Formula	Space group	System	Theory	Remark	Conduction-band effective mass [m_0]
BiSbSe₃	No. 8	-	PBE+D3(BJ)	doubtful: the gap is so narrow that the bands may be inverted	0.14
PbCaF₄	No. 129	-	rev-vdW-DF2	-	0.66
CaRb₂H₂Cl₂	No. 123	-	PBE+D3(BJ)	-	0.88
platinum(IV) selenide	-	ultrathin sheet	LDA (VWN)	-	0.28
ordered GaTe₀.₅Se₀.₅	No. 187	-	GLLB-SC	-	0.09
α-LiH₂N	-	-4.5% biaxial (110) strain at constant perpendicular cell length	DFT-PBEsol	-	0.56
NaSbTe₂	No. 166	[0001] axis strained by +3.6%, remaining dimensions unchanged	DFT (LDA)	-	0.13
Zn₂Cd₂MgTe₅	No. 44	-	DFT-PBEsol	-	0.09
ordered Sn₀.₅Si₀.₅O₂	No. 3	-	DFT-PBE	-	0.48
tin monocarbide	No. 160	-	DFT-r2SCAN	-	0.08
NaH₄GaO₄	No. 10	-	PBE+D3(BJ)	-	0.42
InScO₃	No. 155	-	DFT-PBEsol	-	0.35